According to rev-vdW-DF2, AlH2(N(CH3)2) adsorbed on Al/Cu-terminated η2-CuAl(001) (axes b < c < a) has a shortest adsorbate-to-substrate Al–Cu bond distance of 2.56 Å, a minimum Al-Al bond length between adsorbate and surface of 2.69 Å, a shortest adsorbate-to-substrate N–Al bond distance of 2.00 Å, a shortest adsorbate-to-substrate H–Al bond distance of 1.71 Å, an Al–N bond length in the adsorbate of 1.98 Å and a C–N bond length in the adsorbate of 1.49 Å.